First-principles data

monoclinic PuCd2K3O6 [C2/m]
functional: r2SCAN meta-GGA
energy above hull: 4 meV/atom
cohesive energy: 4.06 eV/atom
density: 6.12 g/cm³
formation energy with spin-orbit coupling: -2.003 eV/atom

tetragonal C24H28LiN8PrS4 [I-4]
functional: r2SCAN+rVV10
density: 1.62 g/cm³

monoclinic C11H9N3O2S [P21]
functional: r2SCAN with spin–orbit coupling
valence spin splitting: 0.00 meV
conduction spin splitting: 0.00 meV

rhombohedral ZrBr2 [R3m]
functional: r2SCAN+rVV10
electron density of states mass: 2.2 m_e
effective density of conduction states at 300 K: 8.3e+19 per cm³
distance to the next conduction band: 0.71 eV
hole mass: 0.68 m_e
hole density of states mass: 3.1 m_e
effective density of valence states at 300 K: 1.4e+20 per cm³

tetragonal AlGa4Pd3La2 [P-4m2]
functional: r2SCAN meta-GGA
volume: 19.8 Å³/atom

orthorhombic Ga3PdCa2 [Fmmm]
functional: r2SCAN meta-GGA
interband ε2 (0.5 eV): 38
interband ε2 (0.75 eV): 25
interband ε2 (1 eV): 25
interband ε2 (1.25 eV): 22
interband ε2 (1.5 eV): 16
interband ε2 (2 eV): 12

Ca3Si2O7 [P21/c]
functional: r2SCAN with spin–orbit coupling
valence spin splitting: 0.00 meV
valence spin splitting coefficient α: 0.00 eV Å
conduction spin splitting: 0.00 meV
conduction spin splitting coefficient α: 0.00 eV Å

rhombohedral MoScN2 [R-3m]
functional: r2SCAN meta-GGA
electrons per atom (filled shells, Sc 3d): 1.5
band centre from the Fermi level (filled shells, Sc 3d): -4.75 eV
electrons per atom (filled shells, Mo 4d): 4.4
band centre from the Fermi level (filled shells, Mo 4d): -3.89 eV
electrons per atom (filled shells, N 2p): 4.2
band centre from the Fermi level (filled shells, N 2p): -5.29 eV